Q: What does r2SCAN give for the (0001) surface of MoNiP8 in P-31c (ending in half a plane of Ni over P)?
A: The workfunction is 4.70 eV.

Q: What does r2SCAN give for the (100) Nb₆SbTe surface in Pm3̄, #200 (outermost layer Nb, subsurface Nb₂Sb)?
A: The workfunction is 3.68 eV.

Q: What does r2SCAN give for the (001) Sc₇C₅ surface in C2/m, #12 (outermost layer a half layer of C, subsurface Sc)?
A: The workfunction is 3.24 eV.

Q: What does r2SCAN give for the (001) La₁₆Ni₈O₃₃ surface in I4̄, #82 (outermost layer 4 O, subsurface 4 La)?
A: The workfunction is 2.53 eV.

Task: estimate the r2SCAN result for the (111) γ′-tetranickel nitride surface (outermost layer a half layer of N, subsurface 4 Ni).
Answer: workfunction 5.20 eV

Task: estimate the r2SCAN result for the (110) Zr₅Si₂Te surface in I4/mcm, #140 (outermost layer Zr₂Te₂, subsurface 2 Zr).
Answer: workfunction 3.16 eV

Task: estimate the r2SCAN result for the (111) cubic perovskite CsYbF₃ surface (outermost layer Yb, subsurface CsF₃).
Answer: workfunction 3.52 eV

Task: estimate the r2SCAN result for the (111) surface of DyCu4Ag in F-43m (ending in 3 Cu over Dy).
Answer: workfunction 4.70 eV